Simulation summary

1. NpCoB4 (space group Pbam): DFT-PBEsol (remark: the magnetic order is undecided) net magnetic moment μ 0.49 μB per atom
2. Li2SiP2 (space group Cc): hybrid DFT (HSE06) net magnetic moment μ 0.00 μB per atom
3. CrMoBr6 (space group P42/m): r2SCAN+rVV10 net magnetic moment μ 0.00 μB per atom
4. tetragonal CuCr2O4 (space group I4_1/amd): DFT (r2SCAN) net magnetic moment μ 0.00 μB per atom [lab value: saturation moment per atom 0.071 μB (tetragonally distorted normal spinel, approximate value)]